Computed values

According to r2SCAN meta-GGA, Nb3Sc2C4 (No. 12) has an average distance from Sc to its 4 nearest neighbors of 2.281 angstrom.
At the r2SCAN meta-GGA level, GaSc3Y4C4O4 (No. 6) shows an average distance from Sc to its 4 nearest neighbors of 2.202 angstrom and an average distance from Ga to its 4 nearest neighbors of 2.119 angstrom.